compound & system & functional & remark & result \\
\hline
gaseous Si(iBu)Cl2 & name: dichloro(isobutyl)silicon & CCSD(T)//ωB97X-D3(BJ) & not checked against measurements & vertical ionisation energy (VIE) 8.14 eV; adiabatic ionisation potential (AIP) 6.95 eV; vertical EA 1.33 eV; vertical detachment energy of the anion 2.98 eV \\
gaseous ZrCl3(NH2) & name: amidotrichlorozirconium & CCSD(T)//ωB97X-D3(BJ) & not checked against measurements & vertical ionisation energy (VIE) 10.51 eV; adiabatic ionisation potential (AIP) 9.79 eV; vertical EA 0.47 eV; adiabatic electron affinity (AEA) 1.01 eV; vertical detachment energy of the anion 1.57 eV \\
gaseous CH2FBr & name: bromofluoromethane & CCSD(T)//ωB97X-D3(BJ) & - & vertical ionisation energy (VIE) 10.96 eV; adiabatic ionisation potential (AIP) 10.81 eV \\
gaseous GaOCl & name: chlorooxogallium & r²SCAN-D4//ωB97X-D3(BJ) & not checked against measurements & vertical ionisation energy (VIE) 10.33 eV; adiabatic ionisation potential (AIP) 10.10 eV; vertical EA 0.82 eV; adiabatic electron affinity (AEA) 1.88 eV; vertical detachment energy of the anion 2.96 eV \\
gaseous InOI & name: iodooxoindium & B2GP-PLYP-D3(BJ)//ωB97X-D3(BJ) & not checked against measurements & vertical ionisation energy (VIE) 9.38 eV; adiabatic ionisation potential (AIP) for forming the rearranged cation 7.94 eV; adiabatic electron affinity (AEA) 1.74 eV \\
gaseous SnFBr2 & name: dibromofluorotin & ωB97M-V//ωB97X-D3(BJ) & not checked against measurements & vertical ionisation energy (VIE) 9.59 eV; adiabatic ionisation potential (AIP) 8.69 eV; vertical EA 3.34 eV; adiabatic electron affinity (AEA) 4.05 eV; vertical detachment energy of the anion 4.44 eV \\
gaseous SnHF & name: fluorohydridotin & CCSD(T)//ωB97X-D3(BJ) & not checked against measurements & vertical ionisation energy (VIE) 9.61 eV; adiabatic ionisation potential (AIP) 9.43 eV; vertical EA 1.05 eV; adiabatic electron affinity (AEA) 1.14 eV; vertical detachment energy of the anion 1.19 eV \\
gaseous BH2(NHtBu) & name: (tert-butylamino)borane & B2GP-PLYP-D3(BJ)//ωB97X-D3(BJ) & - & vertical ionisation energy (VIE) 9.88 eV \\
gaseous ZnCl(NH2) & name: amidochlorozinc & B2GP-PLYP-D3(BJ)//ωB97X-D3(BJ) & not checked against measurements & vertical ionisation energy (VIE) 9.78 eV; adiabatic ionisation potential (AIP) 9.37 eV; adiabatic electron affinity (AEA) 0.40 eV; vertical detachment energy of the anion 1.59 eV \\
gaseous ClF5 & name: chlorine pentafluoride & CCSD(T)//ωB97X-D3(BJ) & not checked against measurements & vertical ionisation energy (VIE) 13.41 eV; adiabatic ionisation potential (AIP) 12.71 eV; vertical EA 1.15 eV; adiabatic electron affinity (AEA) 3.94 eV; vertical detachment energy of the anion 6.15 eV \\
gaseous AlMe(OSiMe3) & name: methyl(trimethylsiloxo)aluminium & ωB97M-V//ωB97X-D3(BJ) & not checked against measurements & vertical ionisation energy (VIE) 7.07 eV; adiabatic ionisation potential (AIP) for forming the rearranged cation 6.03 eV; vertical EA 0.87 eV; adiabatic electron affinity (AEA) 1.22 eV; vertical detachment energy of the anion 1.55 eV \\
gaseous SnF(OH)2 & name: fluorodihydroxotin & PBE0-D3(BJ)//ωB97X-D3(BJ) & not checked against measurements & vertical ionisation energy (VIE) 9.63 eV; adiabatic ionisation potential (AIP) 8.70 eV; vertical EA 2.47 eV; adiabatic electron affinity (AEA) 3.20 eV; vertical detachment energy of the anion 3.76 eV \\
gaseous MoH2 & name: molybdenum dihydride & ωB97M-V//ωB97X-D3(BJ) & not checked against measurements & vertical ionisation energy (VIE) 8.18 eV; adiabatic ionisation potential (AIP) for forming the rearranged cation 7.00 eV; adiabatic electron affinity (AEA) 1.02 eV; vertical detachment energy of the anion 2.00 eV \\
gaseous ZrCl2(OEt) & name: dichloro(ethoxo)zirconium & PBE0-D3(BJ)//ωB97X-D3(BJ) & not checked against measurements & vertical ionisation energy (VIE) 7.29 eV; adiabatic ionisation potential (AIP) 7.02 eV; vertical EA 0.72 eV; adiabatic electron affinity (AEA) 0.79 eV; vertical detachment energy of the anion 0.85 eV \\
gaseous PF4 & name: phosphorus tetrafluoride & r²SCAN-D4//ωB97X-D3(BJ) & not checked against measurements & vertical ionisation energy (VIE) 10.69 eV; adiabatic ionisation potential (AIP) 7.74 eV; vertical EA 1.28 eV; adiabatic electron affinity (AEA) 2.76 eV; vertical detachment energy of the anion 3.94 eV \\
gaseous Si(NMe2)3(OH) & name: tris(dimethylamino)(hydroxy)silane & ωB97M-V//ωB97X-D3(BJ) & not checked against measurements & vertical ionisation energy (VIE) 8.01 eV; adiabatic ionisation potential (AIP) 7.33 eV \\
gaseous In(allyl) & name: (allyl)indium & ωB97M-V//ωB97X-D3(BJ) & not checked against measurements; a structure keeps a stray imaginary mode & vertical ionisation energy (VIE) 7.46 eV; adiabatic ionisation potential (AIP) 6.89 eV; vertical EA 0.09 eV; adiabatic electron affinity (AEA) 0.15 eV \\
gaseous AuS & name: gold monosulfide & B2GP-PLYP-D3(BJ)//ωB97X-D3(BJ) & not checked against measurements & vertical ionisation energy (VIE) 8.95 eV; adiabatic ionisation potential (AIP) 8.94 eV; vertical EA 2.43 eV; adiabatic electron affinity (AEA) 2.43 eV; vertical detachment energy of the anion 2.43 eV \\
gaseous SbOBr & name: bromooxoantimony & PBE0-D3(BJ)//ωB97X-D3(BJ) & not checked against measurements & vertical ionisation energy (VIE) 9.93 eV; adiabatic ionisation potential (AIP) 9.64 eV; vertical EA 1.81 eV; adiabatic electron affinity (AEA) 2.05 eV; vertical detachment energy of the anion 2.17 eV \\
gaseous CHF3 & name: trifluoromethane & B2GP-PLYP-D3(BJ)//ωB97X-D3(BJ) & - & vertical ionisation energy (VIE) 14.74 eV; adiabatic ionisation potential (AIP) 13.53 eV \\
gaseous GaBr3(py) & name: tribromo(pyridine)gallium & B2GP-PLYP-D3(BJ)//ωB97X-D3(BJ) & not checked against measurements & vertical ionisation energy (VIE) 9.75 eV; adiabatic ionisation potential (AIP) 8.98 eV; vertical EA 0.76 eV; adiabatic electron affinity (AEA) 1.26 eV; vertical detachment energy of the anion 1.55 eV \\
gaseous TaOF2 & name: difluorooxotantalum & r²SCAN-D4//ωB97X-D3(BJ) & not checked against measurements & vertical ionisation energy (VIE) 9.59 eV; adiabatic ionisation potential (AIP) 8.96 eV; vertical EA 1.60 eV; adiabatic electron affinity (AEA) 1.61 eV; vertical detachment energy of the anion 1.70 eV \\
gaseous SnH2(PMe3) & name: dihydrido(trimethylphosphine)tin & ωB97M-V//ωB97X-D3(BJ) & not checked against measurements & vertical ionisation energy (VIE) 7.38 eV; adiabatic ionisation potential (AIP) 6.78 eV; adiabatic electron affinity (anion is a weakly bound complex of fragments) 0.30 eV; vertical detachment energy (VDE) of the anion as a loosely bound fragment complex 1.38 eV \\
gaseous ZrF2(NMe2)2 & name: bis(dimethylamido)difluorozirconium & PBE0-D3(BJ)//ωB97X-D3(BJ) & not checked against measurements & vertical ionisation energy (VIE) 8.22 eV; adiabatic ionisation potential (AIP) 7.44 eV \\
gaseous RuF2(NH2) & name: amidodifluororuthenium & ωB97M-V//ωB97X-D3(BJ) & not checked against measurements; a ground state's spin is unsure & vertical ionisation energy (VIE) 9.21 eV; adiabatic ionisation potential (AIP) 8.95 eV; vertical EA 1.33 eV; adiabatic electron affinity (AEA) 2.01 eV \\
gaseous RhHF2 & name: difluorohydridorhodium & PBE0-D3(BJ)//ωB97X-D3(BJ) & not checked against measurements & vertical ionisation energy (VIE) 10.73 eV; adiabatic ionisation potential (AIP) 10.56 eV; vertical EA 2.58 eV; adiabatic electron affinity (AEA) 2.82 eV; vertical detachment energy of the anion 3.12 eV \\
gaseous Ti(MeCp)F3 & name: trifluoro(methylcyclopentadienyl)titanium & B2GP-PLYP-D3(BJ)//ωB97X-D3(BJ) & not checked against measurements & vertical ionisation energy (VIE) 9.62 eV; adiabatic ionisation potential (AIP) 9.09 eV; vertical EA 0.26 eV; adiabatic electron affinity (AEA) 1.07 eV; vertical detachment energy of the anion 1.60 eV \\
gaseous MgBr2 & name: magnesium dibromide & CCSD(T)//ωB97X-D3(BJ) & - & vertical ionisation energy (VIE) 10.85 eV \\
gaseous CrOCl & name: chlorooxochromium & r²SCAN-D4//ωB97X-D3(BJ) & not checked against measurements & vertical ionisation energy (VIE) 9.29 eV; vertical EA 1.62 eV; adiabatic electron affinity (AEA) 1.84 eV; vertical detachment energy of the anion 2.06 eV \\
gaseous Se(OH)(OiPr) & name: hydroxo(isopropoxo)selenium & r²SCAN-D4//ωB97X-D3(BJ) & not checked against measurements & vertical ionisation energy (VIE) 8.47 eV; adiabatic electron affinity (AEA) 0.96 eV; vertical detachment energy of the anion 2.52 eV \\
gaseous Ir(NO) & name: nitrosyliridium & ωB97M-V//ωB97X-D3(BJ) & not checked against measurements; unsure, as CCSD(T) disagrees; the double hybrid and the other functionals disagree; includes a large, rough spin-orbit shift & vertical ionisation energy (VIE) 8.05 eV; adiabatic ionisation potential (AIP) 7.89 eV \\
gaseous MoO2Cl2(OMe2) & name: dichloro(dimethyl ether)dioxomolybdenum & ωB97M-V//ωB97X-D3(BJ) & not checked against measurements & vertical ionisation energy (VIE) 10.96 eV; adiabatic IP (cation fragments into a weakly bound complex) 9.79 eV; vertical EA 1.48 eV; adiabatic electron affinity (anion is a weakly bound complex of fragments) 2.55 eV; vertical detachment energy (VDE) of the anion as a loosely bound fragment complex 3.49 eV \\